pristine Pd(111), C atom (bonded to H, 2 C and Hf; one of 5 alike) of intact adsorbed HfCp(NMe2)3, coverage 0.95 per nm²; r2SCAN ΔSCF on r2SCAN+rVV10 geometries (remark: not checked against measurements); initial-state part of the C 1s shift (relative to C bonded to H, 2 C and Hf in gaseous HfCp(NMe2)3, after adding the adsorbate-free surface's work function) 2.08 eV
bare (101̄0) face of AlN, C atom (bonded to O and Co) of intact adsorbed CoCp(CO)2, coverage 1.08 per nm²; r2SCAN ΔSCF on r2SCAN+rVV10 geometries (remark: not checked against measurements); initial-state part of the C 1s shift (relative to C bonded to O and Co in gaseous CoCp(CO)2) 1.01 eV